Calculations on C3 Ge2 Zr1 (Imm2, no. 44) with PBEsol yield a volume of 13.3 Å³/atom. Calculations on Mg4 S1 Se3 (Pm-3m, no. 221) with PET-OMAD-S (machine-learned potential) yield a volume of 19.5 Å³/atom.